Calculated properties

r2SCAN+rVV10 predicts that a surface Cu atom (bonded to 9 Cu, and to Si of the adsorbate; level with the adsorbate-free surface's top heavy atom; one of 3 alike) beside reacted SiI4 (split into ISi (on Cu) and 3 × I (on Cu)) on adsorbate-free Cu (111) facet (adsorbate coverage of 1.14 per nm²) (remark: other products may be lower) has a shortest Cu–Cu bond of 2.45 angstrom, a length of the longest copper–copper bond of 2.60 angstrom and a Cu–Si(ads) bond length of 2.24 angstrom.